Calculated properties

An ultrathin sheet of Sb8Se6Te5S (+3% equibiaxial in-plane strain) was studied in GLLB-SC, where its directional harmonic mean hole mass ⟨1/mh*⟩⁻¹ equals 0.491 m0.
Within LDA, ordered Al0.25Ga0.75P [#215] is found to have a directional harmonic mean hole mass ⟨1/mh*⟩⁻¹ of 0.244 m0.